Computed values

[HSE12] HfTi2N3 [P-1, No. 2]: electronic DOS in a window of about ±0.4 eV centered on the Fermi energy = 0.311 states/eV per atom
[r2SCAN-L] PtNi3Si5 [P3m1]: electronic DOS in a window of about ±0.4 eV centered on the Fermi energy = 0.297 states/eV per atom
[HSE12s] Ca4Zn3Sn [R-3m, No. 166]: electronic DOS in a window of about ±0.4 eV centered on the Fermi energy = 0.528 states/eV per atom
[sX-LDA] Y2AuCuSi2 [P-6m2, No. 187], neutral vacancy on the Cu sublattice (V_Cu), periodic cell with 24 atoms: electronic DOS in a window of about ±0.4 eV centered on the Fermi energy = 0.323 states/eV per atom
[r2SCAN+D3(BJ)] AuGa2 [I4/mmm, No. 139], Zn-for-Ga substitution (Zn_Ga), 1-in-16 doping, with -1% equibiaxial strain parallel to (001): electronic DOS in a window of about ±0.4 eV centered on the Fermi energy = 0.290 states/eV per atom
[SCAN] MgRh2Si [Fm-3m], neutral Rh vacancy, 32-atom cell: electronic DOS in a window of about ±0.4 eV centered on the Fermi energy = 0.281 states/eV per atom
[DFT-r2SCAN] RuIr3 [Pm-3m, No. 221], neutral vacancy on the Ru sublattice (V_Ru), periodic cell with 32 atoms: electronic DOS in a window of about ±0.4 eV centered on the Fermi energy = 0.849 states/eV per atom
[DFT-r2SCAN] VPt3 [Pm-3m, No. 221], Zr-for-Pt substitution (Zr_Pt), 1/24 substitution: electronic DOS in a window of about ±0.4 eV centered on the Fermi energy = 0.838 states/eV per atom, spin polarization P close to the Fermi level = 65.31 %, M_tot per cell = 13.52 μB, max. atomic spin moment m_s = 1.796 μB
[DFT-PBEsol] alpha′-Ag3In [Pm-3m, No. 221], Ni-for-Ag substitution (Ni_Ag), 4.17% Ni substitution (remark: doubtful): electronic DOS in a window of about ±0.4 eV centered on the Fermi energy = 0.342 states/eV per atom
[DFT-HSE06] Ti2Ir2In [P4/mbm, No. 127], neutral In on the Ir site (In_Ir), periodic cell with 40 atoms: electronic DOS in a window of about ±0.4 eV centered on the Fermi energy = 0.398 states/eV per atom
[DFT-PBEsol] Ba2IrAgC [P4/mmm], neutral Ir vacancy, 30-atom cell: electronic DOS in a window of about ±0.4 eV centered on the Fermi energy = 0.514 states/eV per atom
[HSE12s] Rh2Cu [P-3m1, No. 164], neutral vacancy on the Cu sublattice (V_Cu), periodic cell with 27 atoms: electronic DOS in a window of about ±0.4 eV centered on the Fermi energy = 0.840 states/eV per atom
[DFT-PBEsol] Mg2IrCuO6 [R3, No. 146], Cd-for-Cu substitution (Cd_Cu), 1/4 substitution: electronic DOS in a window of about ±0.4 eV centered on the Fermi energy = 0.581 states/eV per atom
[DFT-r2SCAN] PdNiGa [P4/nmm, No. 129], Ag-for-Pd substitution (Ag_Pd), 1/8 substitution: electronic DOS in a window of about ±0.4 eV centered on the Fermi energy = 0.552 states/eV per atom
[DFT (LDA)] TiCu2Al [Fm-3m], Zn substituting for Ti, 1 in 8: electronic DOS in a window of about ±0.4 eV centered on the Fermi energy = 0.429 states/eV per atom
[HSEsol] HfTiW14 [Cmmm, No. 65], neutral vacancy on the W sublattice (V_W) (site 6 of 6), periodic cell with 32 atoms: electronic DOS in a window of about ±0.4 eV centered on the Fermi energy = 0.447 states/eV per atom
[r2SCAN+SOC] CaLaPdCu [F-43m]: electronic DOS in a window of about ±0.4 eV centered on the Fermi energy = 0.614 states/eV per atom
[rMS-RPBEl] h-TiAl2, Cd-for-Al substitution (Cd_Al) (site 1 of 3), 1/24 substitution: electronic DOS in a window of about ±0.4 eV centered on the Fermi energy = 0.477 states/eV per atom
[GAM] Ba2AgZn3Sn4 [P-4m2], neutral Sn vacancy (site 3 of 3), 30-atom cell: electronic DOS in a window of about ±0.4 eV centered on the Fermi energy = 0.403 states/eV per atom
[DFT-r2SCAN] A15 V3Si [Pm-3n, No. 223], Ga-for-Si substitution (Ga_Si), 1/8 substitution: electronic DOS in a window of about ±0.4 eV centered on the Fermi energy = 1.185 states/eV per atom
[r2SCAN+SOC] In2Te [P-3m1, No. 164], Bi-for-Te substitution (Bi_Te), 1/9 substitution (remark: doubtful): electronic DOS in a window of about ±0.4 eV centered on the Fermi energy = 0.267 states/eV per atom
[r2SCAN+D3(BJ)] Hf4ZrS8Te2 [P3m1, No. 156], neutral vacancy on the S sublattice (V_S) (site 4 of 8), periodic cell with 45 atoms: electronic DOS in a window of about ±0.4 eV centered on the Fermi energy = 0.310 states/eV per atom
[DFT-r2SCAN] Cu11Ga3 [Pm, No. 6], Si-for-Ga substitution (Si_Ga) (site 1 of 2), 1/6 substitution: electronic DOS in a window of about ±0.4 eV centered on the Fermi energy = 0.283 states/eV per atom
[DFT-HSE06] TaFe4Zn [F-43m, No. 216], neutral N interstitial (N_i), periodic cell with 24 atoms: electronic DOS in a window of about ±0.4 eV centered on the Fermi energy = 0.461 states/eV per atom, spin polarization P close to the Fermi level = -23.58 %, M_tot per cell = 35.56 μB, max. atomic spin moment m_s = 2.904 μB
[DFT-HSE06] Hf5Al11 [P4mm, No. 99]: electronic DOS in a window of about ±0.4 eV centered on the Fermi energy = 0.297 states/eV per atom
[HSE12s] HfFePtAl [F-43m, No. 216]: electronic DOS in a window of about ±0.4 eV centered on the Fermi energy = 0.699 states/eV per atom, spin polarization P close to the Fermi level = -45.43 %, max. atomic spin moment m_s = 2.573 μB
[DFT-r2SCAN] HfZrTi2N4 [P4/mmm, No. 123], Mo-for-Ti substitution (Mo_Ti), 1/8 substitution: electronic DOS in a window of about ±0.4 eV centered on the Fermi energy = 0.446 states/eV per atom
[DFT-r2SCAN] Fe2ZnAl [I-4m2, No. 119]: electronic DOS in a window of about ±0.4 eV centered on the Fermi energy = 0.512 states/eV per atom, spin polarization P close to the Fermi level = -47.29 %, max. atomic spin moment m_s = 2.683 μB
[r2SCAN+SOC] Ca4In3 [R-3, No. 148], neutral vacancy on the Ca sublattice (V_Ca) (next to 8 Ca and 6 In), periodic cell with 28 atoms: electronic DOS in a window of about ±0.4 eV centered on the Fermi energy = 0.522 states/eV per atom
[mBEEF] V6Cr7 [R-3m, No. 166], Mo-for-vanadium substitution (Mo_V) (15-fold site), 1/24 substitution: electronic DOS in a window of about ±0.4 eV centered on the Fermi energy = 1.024 states/eV per atom
[optB86b-vdW] Sc2SbTe [R-3m, No. 166]: electronic DOS in a window of about ±0.4 eV centered on the Fermi energy = 0.561 states/eV per atom
[OFR2] AuLi4 [I4/m]: electronic DOS in a window of about ±0.4 eV centered on the Fermi energy = 0.347 states/eV per atom